An ordered alloy with As on 1 of 8 Si sites in Si (Fd-3m, No. 227) (Si7As (P-43m), uncharged cell) was studied in r2SCAN (remark: good to about 1 Å³), where its volume change per As atom (from the pure host) equals 1.4 Å³.